## rhombohedral YAlO₃ (R-3c)
LDA results
remark: doubtful: it includes the strain energy of another functional's geometry
energy difference ΔE with respect to the Imma phase: 1.89 meV per atom

## tetragonal Cu₂ZnSnSe₄ (I-42m), +1.5% biaxial strain in the (100) plane
LDA results
softest optical mode frequency at q = 0 (negative if unstable): 52.69 cm⁻¹

## rhombohedral CsIF₂ (R-3m)
SevenNet-0 (machine-learned potential) results
elastic stiffness constant C11: 12.88 GPa
elastic stiffness constant C12: 8.02 GPa
elastic stiffness constant C13: 6.01 GPa
elastic stiffness constant C33: 43.70 GPa
elastic stiffness constant C44: -0.68 GPa

## Ca2SnO4 (Pbam)
HSE06@PBE results
calculated band gap Eg: 4.5 eV
experiment: band gap = 5.05 eV

## hexagonal PtAu (P-6m2)
LDA results
avg. Fermi velocity vF: 7.208 10⁵ m/s

## tetragonal CoNiCu (I4mm)
PET-OMat-S (machine-learned potential) results
remark: without LO-TO splitting
maximum zone-center phonon frequency (no LO-TO splitting): 263 cm⁻¹

## W3VO8 (C2/m)
GGA-PBEsol results
D_calc: 9.466 g cm⁻³
average nearest-neighbor distance: 1.955 Å
lattice parameter a: 9.734 Å
length of lattice vector b: 5.406 Å
c-axis lattice parameter: 4.870 Å
angle between the a and c axes of the conventional cell: 90.55 °

## hexagonal NaSnP (P6₃mc)
GGA-PBEsol results
bulk elastic modulus: 33 GPa

## trigonal GaAl₂Sb₃ (P3m1), +2.4% uniaxial strain along [0001]
GW (G0W0@PBE) results
calculated band gap Eg: 0.8 eV

## Ta (Im-3m), at 4.5 GPa
SCAN results
DOS near EF (about ±0.2 eV): 1.260 states/eV per atom
avg. Fermi velocity vF: 6.431 10⁵ m/s

## tetragonal Ga₂SbAs (P-4m2)
LDA results
V/N: 25 Å³/atom

## monoclinic Mg₃SnO₄ (Cm), on the lattice of Mg3ZnO4
GGA-PBEsol results
average nearest-neighbor distance: 1.925 Å
average distance from the Sn site to its 5 nearest neighbors: 2.234 Å

## tetragonal RhPd (P4/mmm)
GGA-PBEsol results
lattice parameter a: 2.714 Å
c-axis lattice parameter: 3.801 Å
D_calc: 12.41 g cm⁻³
average nearest-neighbor distance: 2.701 Å
min. Rh–1NN distance: 2.701 Å
largest Rh–ligand distance in the first coordination shell: 2.714 Å

## Sr2Pt5Cd5 (Amm2)
GGA-PBEsol results
ΔEf: -0.5 eV atom⁻¹

## rhombohedral BiGaAsSb (R3m)
GGA-PBEsol results
DOS near EF (about ±0.2 eV): 0.538 states/eV per atom

## orthorhombic Ba₃Ti₂SnO₉ (Pmm2)
r²SCAN results
remark: doubtful: it includes the strain energy of another functional's geometry
ΔEf: -3.1 eV atom⁻¹

## trigonal TiSiO₄ (P-3m1), at 8 GPa
GGA-PBEsol results
mh* (harmonic average over directions): 1.074 mₑ

## Ti2MoN3 (P-3m1), at 3 GPa
GGA-PBEsol results
volume change: -0.906 %

## tetragonal Pb₂MnCuO₄ (P4/mmm)
vdW-DF-C09 results
largest atomic spin magnetic moment: 3.371 Bohr magnetons

## tetragonal VTaO₄ (I4₁md)
PBE+U results
net spin moment: 0.3 μB per atom

## rhombohedral NbWAl₁₀ (R-3)
WC results
remark: doubtful: it includes the strain energy of another functional's geometry
ΔEf: -0.2 eV atom⁻¹

## PtSe (P42/m)
GGA-PBEsol results
V/N: 19 Å³/atom

## triclinic MoTe₄Br (P-1), at 4 GPa
PBE+D3(BJ) results
mh* (harmonic average over directions): 0.415 mₑ

## tetragonal LiAlTi₂O₆ (P4/mmm)
SevenNet-0 (machine-learned potential) results
V/N: 11 Å³/atom